Calculated properties

## Rb₂AgCuCl₄ in Fddd
r²SCAN+rVV10 results
electron mass (along a): 0.44 m_e
electron mass (along b): 0.44 m_e
electron mass (along c): 0.46 m_e